Computed values

| Compound | Space group | Theory | Remark | Ba₃ZrTi₂O₉–Sr₃ZrTi₂O₉ mixing energy (P-3m1 endmembers as reference) [meV per atom] |
|---|---|---|---|---|
| trigonal Ba2 O9 Sr1 Ti2 Zr1 | No. 164 | DFT-PBEsol | doubtful: the cell and its end members may not have kept one structure | 0.933 |
| BaSr2ZrTi2O9 | P-3m1 | rigid-ion Morse (force field) | doubtful: the cell and its end members may not have kept one structure | 3.670 |